DFT results

At the r2SCAN-D4//ωB97X-D3(BJ) level, an intermediate species in the vapor-phase ligand exchange of ScCl3 with SiH2Cl2 producing ScHCl2 and SiHCl3 (2S+1 = 1, both reactant-side and product-side bonds present) (remark: not checked against measurements) shows an enthalpy relative to the separated reactants at 298 K of 41.6 kJ mol⁻¹.

At the PBEsol on HSE06 geometries level, a Si dangling bond (backed by three Si, a centre of the Pb family) (charge 0; spin moment 1 μB; 1.2 Å into the Si from the interface; nearest its centre are Si at 0.0 Å, Si at 2.4 Å and Si at 2.4 Å) in a stack of (110)Si/SiO2 structure (model no. 2) (remark: atoms' shifts narrowly missed their lab check; one small model of the interface) shows an initial-state Si 2p BE with the defect minus that without it, for one atom 0.0 Å from the defect center of 0.16 eV, an initial-state ΔBE(Si 2p) due to the defect (single atom, lower ΔBE of 2 site types 2.4 Å from defect center) of 0.00 eV, a defect-induced initial-state Si 2p binding-energy shift averaged over 2 atoms 2.4 Å from the defect center (higher-valued of 2 site types at that distance) of 0.06 eV, an initial-state O 1s BE with the defect minus that without it, for one atom 3.4 Å from the defect center of 0.02 eV, an initial-state O 1s BE with the defect minus that without it, for one atom 3.5 Å from the defect center of 0.01 eV and an initial-state O 1s BE with the defect minus that without it, for one atom 3.6 Å from the defect center of 0.00 eV.

At the PBE0-D3(BJ)//ωB97X-D3(BJ) level, the gas-phase reaction MoH2Cp2 + Si(OH)(NH2)3 → MoH(OSi(NH2)3)Cp2 + H2 (second reactant: a molecular model of a silanol on nitride; surface modeled: silicon nitride) (remark: not checked against measurements) shows a ΔH of reaction at 298 K of 27.4 kJ mol⁻¹.

At the PBEsol on HSE06 geometries level, a C dangling bond (backed by three Si) (charge 0; spin moment 1 μB; 1.4 Å into the 4H-SiC from the interface; nearest its centre are C at 0.0 Å, Si at 1.8 Å and Si at 1.8 Å) in a stack of SiO2 layer on the 4H-SiC(1-100) surface (remark: atoms' shifts narrowly missed their lab check; one small model of the interface) shows a defect-induced Si 2p BE shift without final-state effects (mean of 2 atoms 3.4 Å from the defect center) of 0.01 eV.

According to DD-RSH-CAM, Mo_Cd in hawleyite (cadmium sulfide) has a zero-phonon transition energy for hole capture by the q = +1 defect of 1.54 eV, a structural relaxation energy after a defect of charge +1 captures a hole of 0.66 eV, a mean phonon energy E_ph for capture of a hole by the +1 charge state of 35 meV, a Huang–Rhys factor S (lower bound, hole capture, q = +1) of 18.9, a classical nonradiative hole-trapping barrier (defect charge +1 before capture) of 0.30 eV and a PL peak position for radiative hole capture by the +1 charge state of 0.89 eV.

According to r2SCAN, an O atom (bonded to 4 In at 2.08 to 2.56 Å) in low-density a-InGaZnO4 model with ρ = 4.75 g·cm⁻³ (sample 1, generated by quenching, no defect introduced) (remark: such values missed their lab check; a learned potential made the glass) has an oxygen-17 quadrupolar coupling C_Q of 2.13 MHz and a quadrupole asymmetry parameter η of 0.59.

At the PW6B95-D3(BJ)//ωB97X-D3(BJ) level, the metathesis reaction Ga(CH3)3 + TiCl4 → Ga(CH3)2Cl + Ti(CH3)Cl3 in the gas phase (remark: not checked against measurements; a lower saddle may exist) shows a relative enthalpy ΔH of the singlet TS in step 1 of 2 at 298 K (separated reactants as zero) of -7.5 kJ mol⁻¹.

According to RPBE, an interstitial C atom at the Ti(0001)/CoSi2(111) coincidence interface with Si termination on the CoSi2 side (solute coverage 1 atom per 0.86 nm², 7:12 coincidence cell, 10.9° rotation, Ti strained -2.2% and -2.2%) (remark: the same calculation in r2SCAN missed its lab check; an idealized interface, with no sites tried inside the Ti; the partner has distorted; the fracture surfaces are metastable; the interface was relaxed in a higher electronic state; the conductor would break within itself first) has a ΔW_sep per solute atom (Rice-Wang), solute on the Ti fracture surface, negative for embrittlement of 0.34 eV.

According to rev-vdW-DF2//r2SCAN+rVV10, MoCl5 adsorbed on a full inhibitor layer of pivalic acid (bound by tBuCOOH + OH* → C5H9O2* + H2O; 3.6 per nm²), less one molecule per cell, on a-Al2O3 with a surface OH coverage of 7.2 per nm² (surface cell area 1.11 nm²) (remark: not checked against measurements; one patch of a glass that a learned potential made; the slab has a lower form) has a molecular adsorption energy, E(surface + molecule) − E(surface) − E(molecule) of -0.71 eV.

According to LDA, wurtzite AlN co-doped with Li (4.17% of cation sites) and Ta (4.17% of cation sites) (cell and ions relaxed to zero stress, single Al44Li2Ta2N48 SQS cell) has an open-circuit LA velocity along c, v_L^D of 9.71 km s⁻¹.

According to r2SCAN, YNi2P2 in I4/mmm (r2SCAN structure) has an a-axis ρ₀λ figure of merit in the constant-mean-free-path approximation of 17.5 ×10⁻¹⁶ Ω m², a resistivity–mean free path product for transport along c, constant-λ approximation of 12.9 ×10⁻¹⁶ Ω m² and a constant-mean-free-path ρλ (harmonic mean over the three principal axes) of 15.6 ×10⁻¹⁶ Ω m².

At the harmonic transition-state theory on RPBE//rev-vdW-DF2 level, the reaction SiHF3* → SiHF2* + F* on Si/Ti-terminated C54-TiSi2(131) (axes a < b < c) (remark: the barrier may be too low, as DFT didn't follow the whole path) shows a log10 k_fwd (s⁻¹) at 200 °C of 12.1, a log10 k_fwd (s⁻¹) at 300 °C of 12.1, a log10 k_fwd (s⁻¹) at 400 °C of 12.2, a log10 of the backward rate constant in site⁻¹ s⁻¹ at 300 °C and unit coverages of 4.0 and a log₁₀ of the surface reaction probability per collision from the gas phase at 300 °C of -0.7.

According to RPBE//rev-vdW-DF2, the elementary step NbBr4* + * → NbBr3* + Br* on NbSi2(10-12) with Si termination has a forward activation barrier from the adsorbed reactant of 0.12 eV.

At the r2SCAN level, Heusler Pd2ScAl (remark: not checked against measurements; the lattice has imaginary phonons at 295 K in one or more functionals) shows a total Fermi surface area, summed over both spins of 31.8 Å⁻², an average Fermi velocity of 6.95 ×10⁵ m/s and a density of states at the Fermi level of 0.466 states/(eV atom).

At the HSE06 level, a-Al2O3/a-SiO2 interface with a nearby oxygen vacancy (a-SiO2 side, 5.9 Å from interface 2, site with 2 Si nearest neighbors) (remark: one site in one model; a metastable level; not converged with the cell's size; this method missed its lab check) shows a +2/+1 trap level above the valence band edge of amorphous Al2O3 of 2.93 eV, a (+2/+1) charge transition level below the CBM of amorphous Al2O3 of 2.50 eV, a +2/+1 trap level above the valence band edge of amorphous SiO2 of 3.43 eV, a (+2/+1) charge transition level below the CBM of amorphous SiO2 of 4.05 eV, a +1/0 trap level above the valence band edge of amorphous Al2O3 of 0.77 eV and a (+1/0) charge transition level below the CBM of amorphous Al2O3 of 4.67 eV.

At the r2SCAN+rVV10 level, an individual Ge atom on the (0001) surface of Ru (remark: not checked against measurements) shows an adsorption energy relative to the free atom (negative = bound) of -5.231 eV.